Computed values

compound; symmetry; case; functional; remark; isotropic ²⁷Al HFCC [MHz]; axial part b of the aluminum-27 hyperfine interaction (A∥ = A_iso + 2b) [MHz]
wurtzite aluminum nitride; P6_3mc, no. 186; Ti_{Al}-Li_{Al}, charge +1, spin 1, about C1 symmetry, nucleus: Al with 4 N at 1.87 to 1.89 Å, 1.89 Å from the atom with the most spin; PBEsol on HSE06 geometries; "the ground state is unsure; the isotropic part lacks core polarization"; -11.2; 0.62